Calculated properties

Ruddlesden–Popper FeSr2O3F, (001)-layered antiferromagnetic order by r²SCAN (remark: doubtful) → average DOS within approximately ±0.4 eV of the Fermi level 0.139 states/eV per atom